Computed values

When H_i near Al₂O₃/In-terminated InAs(001) (4.5 Å into the amorphous Al2O3 from interface 2, the lower cation-terminated (001) face of InAs against Al2O3, bonded to 1 O at charge +1, bonded to 2 Al at charge -1, Fermi level at the VBM of InAs, against H2 molecules) is calculated with DFT (r2SCAN) (remark: one site in one model; its depth differs with its charge; not checked against measurements), the formation energy (charge -1) is 2.06 eV.
When a Si monovacancy near the interface between SiO₂ and Si(111) (4-fold Si-coordinated site in Si, 4.0 Å away from interface 1, EF = EV(Si), μ from elemental Si) is calculated with DFT (r2SCAN) (remark: one site in one model; not checked against measurements), the formation energy (charge 0) is 3.91 eV.
When CH₂C surface species on a NiAl(100) slab with aluminum termination is calculated with r2SCAN+rVV10//rev-vdW-DF2 (remark: the same calculation in rev-vdW-DF2 missed its lab check), the formation energy (against CH4(g) and H2(g)) is 2.12 eV.
We ran hybrid DFT (HSE06) on interstitial O near the interface of Al2O3 on Ge(001) (6.7 Å into the Ge from interface 2, the lower (001) face of Ge against Al2O3, bonded to 2 Ge at charge 0, Fermi level at the VBM of Ge, against O2 molecules) (remark: one site in one model; not converged with the cell's size; not checked against measurements) and found that its formation energy (charge 0) is -1.43 eV.